{"compound": "SrCaMg₄Al₄N₈", "space_group": "P1", "method": "PET-OMAD-S (machine-learned potential)", "speed of sound (shear waves, polycrystal) [km/s]": 4.688, "Debye temperature from elastic wave velocities [K]": 674.2}